DFT results

At the transition-state theory on r²SCAN+rVV10 level, one N2 molecule in a-Zr$_{2}$Al$_{2}$O$_{7}$ (at one cell's bottleneck, in a ring of 3 Al, 2 Zr and 5 O atoms, centred 1.27 Å from the nearest atom of the undisturbed glass, closest contact N to O 2.07 Å) (remark: not checked against measurements; a learned potential made the glass; bonds of the glass change; for the intact gas, which may also react with the glass; the gas is partly an ion, which semilocal DFT favours; one of the path's saddles is unconfirmed, so the barrier may be too low; a lower path may be missing; uncertain by an order of magnitude or more; a real film may be far more permeable) shows a log₁₀[P/(mol m⁻¹ s⁻¹ Pa⁻¹)] (that cell, dilute gas, 25 °C) of -100.9, a log₁₀[P/(mol m⁻¹ s⁻¹ Pa⁻¹)] (that cell, dilute gas, 200 °C) of -69.5 and a log₁₀[P/(mol m⁻¹ s⁻¹ Pa⁻¹)] (that cell, dilute gas, 400 °C) of -53.5.